First-principles data

r²SCAN+rVV10 run on substrate-free Hf0.5Zr0.5O2 film with a thickness of 12 cation layers, cut parallel to the (011) plane of the polar Pca21 crystal, polar axis c, Hf and Zr in alternate planes, with 1 × (OH⁻ added on the positive face and H⁺ added on the negative face) per 37 Å² cell (remark: not checked against measurements) finished: diagonal component of the surface stress tensor along the 5.25 Å cell edge (tension positive) = -0.02 N/m, surface stress perpendicular to the 5.25 Å cell edge (tensile positive) = 3.79 N/m, shear surface stress abs(f12) (axis 1 along the 5.25 Å lattice vector) = 0.04 N/m
r²SCAN+rVV10 run on unsupported 8-cation-layer HfO2 (110) slab cleaved from the monoclinic P21/c phase, with 1 × (O added as a peroxide) on each face per 38 Å² cell (remark: not checked against measurements) finished: diagonal component of the surface stress tensor along the 5.25 Å cell edge (tension positive) = -1.35 N/m, surface stress perpendicular to the 5.25 Å cell edge (tensile positive) = 3.11 N/m, shear surface stress abs(f12) (axis 1 along the 5.25 Å lattice vector) = 2.01 N/m